Simulation summary

We ran r2SCAN on r2SCAN+rVV10 geometries on a surface Ti atom (bonded to 5 O, and to F of the adsorbate; 0.8 Å below the adsorbate-free surface's top heavy atom) beside intact adsorbed BF3 on clean anatase TiO2(101) surface (coverage = 0.86/nm2) and found that its Bader charge of Ti (ground state) is 2.33 e and its Bader charge of Ti (with the core hole, counting its charge) is 2.12 e.

When zinc interstitial in amorphous Zn2SiO4 (most stable site in each amorphous cell, cell-averaged) is calculated with DD-PBE0 on r2SCAN geometries (remark: not checked against measurements; a learned potential made the glass; a charge between them is left out, as it didn't stay on the guest), the transition level above valence band (+2/0) is 4.09 eV.

We ran harmonic transition-state theory on RPBE//rev-vdW-DF2 on the reaction SiF3* → SiF2* + F* on Pt(111) and found that its log10 of the forward rate constant in s⁻¹ (200 °C) is -6.9, its log10 of the forward rate constant in s⁻¹ (300 °C) is -3.5, its log10 of the forward rate constant in s⁻¹ (400 °C) is -1.1 and its log10 of the backward rate constant in s⁻¹ (300 °C, per site at unit coverages) is 10.1.

We ran RPBE//rev-vdW-DF2 on the reaction MoO2(acac)2* → MoO(acac)2* + O* on Mo(110) precovered with 1.7 acac per nm² (1.75 nm² cell, acac: acetylacetonate) (remark: the saddle has no imaginary mode on a rigid slab; the layer rearranges into a higher form than its reference, and a lower one may exist; the search may have missed a lower arrangement of the layer) and found that its activation barrier from the adsorbed reactant is 1.12 eV, its energy of the transition state relative to the gas-phase reactant is -0.08 eV and its energy of the transition state less that on the clean surface, both relative to the gas is 2.20 eV.

When SiF3I adsorbed on Co/Si-terminated CoSi2(110) is calculated with rev-vdW-DF2, the shortest bond from adsorbate I to surface Co is 2.73 Å, the F-Si bond length within the adsorbate is 1.58 Å and the Si-I bond length within the adsorbate is 2.44 Å.

When the band of the symmetric C-H stretch of CH3 bonded to Al (2 modes per cell) at the reacting site after the step O-SiMe3* + AlMe3 → O-AlMe2* + SiMe4 (earlier: SiMe3(NMe2) binds at O-H and loses NMe2 as HNMe2) on hydroxylated α-Al2O3(0001) (15.3 bridging OH/nm²) (cell covering 1.4 square nanometres) is calculated with PBEsol (remark: not checked against measurements; the product may have lower forms; rough, from few k-points), the infrared intensity (per cell, summed over both in-plane directions) is 27 km/mol.

We ran HSE06 on r2SCAN geometries on an O atom (bonded to 1 Ga and 3 Zn; 3.16 Å from the defect) at an O vacancy holding one H (charge +1; as H on metal; the missing O was bonded to 3 In and 1 Zn; nearest metals Zn at 1.9 Å, In at 2.1 Å, In at 2.2 Å, In at 2.8 Å and Zn at 3.0 Å) in amorphous In-Ga-Zn oxide (In:Ga:Zn = 5:1:3) (remark: such values missed their lab check; a learned potential made the glass) and found that its quadrupole coupling C_Q of ¹⁷O is 1.90 MHz.

When the gas-phase ligand exchange PtHCl(CO)2 + AlH3 → PtH2(CO)2 + AlH2Cl is calculated with ωB97X-D3(BJ), the Pt-Cl distance (reacting bond in the first reactant) is 2.29 Å, the Pt-Cl Mayer bond order (reacting bond in the first reactant) is 0.80, the Hirshfeld charge on the Pt in the first reactant is 0.22 e, the Al-H distance (reacting bond in the second reactant) is 1.59 Å, the Al-H Mayer bond order (reacting bond in the second reactant) is 0.95 and the Hirshfeld charge on the Al in the second reactant is 0.49 e.

We ran CCSD(T) with measured sublimation enthalpies and rev-vdW-DF2's formation energy of the solid on the reaction Ti(C6H6)2(g) + 4 SiH2I2(g) → TiSi2(s) + 2 C6H6(g) + 2 SiHI3(g) + 2 H2(g) + 2 HI(g) and found that its reaction enthalpy at 298 K is -0.77 eV.

We ran rev-vdW-DF2//r2SCAN+rVV10 on the reaction Al(OH)* + 2 F* → AlF2(OH)(g) at the added Al atom (originally bonded to 5 F) on AlF3/α-AlF3(01-12) with one AlF3 unit added (simulation cell with a 1.92 nm² cross-section parallel to the surface) (remark: not checked against measurements) and found that its desorption energy of the etch product is 3.23 eV.

We ran r2SCAN+rVV10 with HSE06 band edges + a hydrogenic model with r2SCAN's band mass on a potassium interstitial in In3AlAs4 (#215) (chemically ordered alloy) (remark: a lower state may be missing; spin-orbit coupling matters here, and is left out) and found that its transition level above valence band (+1/0) is 1.03 eV and its transition level below conduction band (+1/0) is 0.00 eV.

We ran HSE06-D3(BJ)//r2SCAN+rVV10 on the reaction O-InMe2* + tBuOH → O-InMe(OtBu)* + CH4 (co-reactant's ligand exchange; following O-H* + InMe3 → O-InMe2* + CH4; the grafted In is bonded to one O and one OH of the surface) on α-cristobalite SiO2(101) with a single-silanol density of 4.9 nm⁻² (calculated in a cell of 1.63 square nanometers) (remark: not checked against measurements) and found that its adsorption energy before reaction (negative if bound) is -1.06 eV, its reaction energy (from the separated reactants to the separated products) is -1.04 eV, its reaction energy (from the separated reactants to the adsorbed products, before desorption) is -1.22 eV and its desorption energy of the gaseous product is 0.18 eV.

We ran RPBE+D4 on interstitial C at the coincidence interface of C54 TiSi2(001) with two sheets of graphene (solute density 1 per 0.59 nm², commensurate at 1:4 surface cells, rotated through 0.1°, graphene lattice strained by -2.8% and -3.4%, axes labelled so a < b < c) (remark: the same calculation in r2SCAN missed its lab check; an idealized interface, with no sites tried inside the graphene; may depend strongly on the coverage; the fracture surfaces are metastable) and found that its Rice-Wang change in the work of separation per solute atom (negative if embrittling) (solute on the TiSi2 fracture surface) is -0.72 eV.

We ran r2SCAN on O-deficient site (V_O) with 2 F added, close to the a-HfO2/a-SiO2 interface (2.0 angstroms inside the HfO2 (amorphous) from interface 1) (remark: one site in one model; the defect moves or rebonds away from this site; a lower structure may be missing; not checked against measurements) and found that its binding energy (positive if bound) relative to 2 free F atoms (charge +2 before and after) is 6.60 eV, its binding energy (positive if bound) relative to 2 free F atoms (Fermi level at the VBM of amorphous HfO2) is 6.60 eV and its binding energy (positive if bound) relative to 2 free F atoms (Fermi level at mid-gap of amorphous HfO2) is 10.48 eV.

When the first transition state in the aqueous cleavage of the Ge-N bond of GeF3-NH2 (a cluster model of the oxidised surface of a nitride of Ge) by OH⁻ (3 further explicit waters, etchant at 1 mol/L, associative path; at this point: Ge-O forms and H transfer) is calculated with B3LYP-D4/C-PCM, the Ge-N distance (bond to the leaving group) is 1.779 Å, the magnitude of the imaginary frequency is 53 cm-1, the Ge-O distance (forming bond) is 3.386 Å and the angle between the forming bond and the bond to the leaving group is 83 degrees.

When the band of the antisymmetric deformation of CH3 bonded to N (8 modes per cell) at the reacting site before the step N-Hf(NH2)(NMe2)2* + NH3 → N-Hf(NH2)2(NMe2)* + HNMe2 (earlier: Hf(NMe2)4 binds at N-H and loses NMe2 as HNMe2, then NH3 replaces the grafted group's NMe2 with NH2, releasing HNMe2) on β-Si3N4(0001) (NH2: 6.0 nm⁻², NH: 6.0 nm⁻²) (cell covering 1.5 square nanometres) is calculated with PBEsol (remark: not checked against measurements), the infrared intensity (per cell, field normal to the surface) is 11 km/mol.

We ran harmonic transition-state theory on optB88-vdW//rev-vdW-DF2 on the reaction Si2Cl6* → SiCl2SiCl3* + Cl* on Si-terminated NbSi2(10-12) precovered with 3.3 N(CH3)2 per nm² (1.53 nm² cell) (remark: the same calculation in rev-vdW-DF2 missed its lab check on clean surfaces' barriers; the layer rearranges into a higher form than its reference, and a lower one may exist; the search may have missed a lower arrangement of the layer; getting through the layer probably has a higher barrier; may be too fast, as any rise to the separated fragments isn't counted) and found that its log10 of the reaction probability per collision from the gas (300 °C, if the layer doesn't block it) is 0.0.

When Ge(111), with one H on each top Ge atom, after replacing 4.8 H per nm² by Br (1.25 nm² cell) is calculated with r2SCAN+rVV10 (remark: this method missed its lab check on level shifts), the highest occupied level of the slab's upper half (relative to vacuum) is -5.61 eV and the lowest unoccupied level of the slab's upper half (relative to vacuum) is -4.84 eV.

When the reaction WO2Cl2* → WOCl2* + O* on Si-terminated tetragonal WSi2(112) precovered with 7.2 H per nm² (1.24 nm² cell) is calculated with rev-vdW-DF2 (remark: this method missed its lab check on clean surfaces' barriers; the layer rearranges into a higher form than its reference, and a lower one may exist), the activation barrier from the adsorbed reactant is 0.97 eV.

We ran PBEsol (partly with r2SCAN force constants) + T-matrix and Boltzmann transport on Zn on Ga's site in α-Ga2O3 (R-3c) (charge +1, 2 unpaired electrons, no free-carrier scattering, 1e20 defects/cm³) (remark: the same calculation in r2SCAN missed its lab check on dopants that give free carriers; leaves out scattering by the defect's spin or reorientation; the change in the bonds probably reaches beyond the atoms calculated; sensitive to a small gap between the defect's levels) and found that its mean phonon-defect scattering rate from the mass change alone (1.5 THz) is 0.0011 ns⁻¹, its mean phonon-defect scattering rate from the mass change alone (2 THz) is 0.0040 ns⁻¹, its mean phonon-defect scattering rate from the mass change alone (3 THz) is 0.031 ns⁻¹, its mean phonon-defect scattering rate from the mass change alone (4 THz) is 0.24 ns⁻¹, its mean phonon-defect scattering rate from the mass change alone (6 THz) is 0.42 ns⁻¹ and its mean phonon-defect scattering rate from the mass change alone (8 THz) is 0.54 ns⁻¹.

When an extra Pd atom in amorphous Ni55W45 (relaxed from the largest voids, mean over sites) is calculated with PBEsol on r2SCAN geometries (remark: not checked against measurements; a learned potential made the glass), the solution energy (against bulk Pd) is -0.03 eV.

When hafnium diffusing by the vacancy mechanism in MoP (molybdenum phosphide) (#187) (Mo-site substitutional–vacancy pair, vacancy also on the Mo site) is calculated with optB86b-vdW on r2SCAN geometries (remark: the same calculation in r2SCAN missed its lab check; a structure wasn't relaxed in its final electronic state; a saddle isn't fully relaxed), the activation energy of diffusion at a fixed vacancy concentration is 3.95 eV.

We ran HSE06 on O_i in a-Ga-Zn-O (Ga:Zn = 5:1) (site whose relaxed q = 0 state is a peroxy group, bonds in Å: first O to Ga 1.98 and Zn 2.02, second O to Ga 1.89 and Zn 2.06) (remark: a learned potential made the glass; not checked against measurements, and a related check on crystals missed; a single hole may be bound too weakly; one site in one model; includes a lasting rearrangement of the glass) and found that its effective correlation energy U is -0.85 eV.

We ran HSE06 on r2SCAN geometries on a Ga atom (bonded to 4 O; 3.13 Å from the defect) at interstitial H (charge +1; as a hydroxyl; nearest metals Zn at 2.5 Å, Zn at 2.5 Å, Zn at 2.6 Å, Ga at 3.1 Å and In at 3.6 Å) in amorphous In-Ga-Zn-O (In:Ga:Zn = 1:3:6) (remark: such values missed their lab check; a learned potential made the glass; includes a lasting rearrangement of the glass) and found that its quadrupole coupling C_Q of ⁷¹Ga is 22.0 MHz.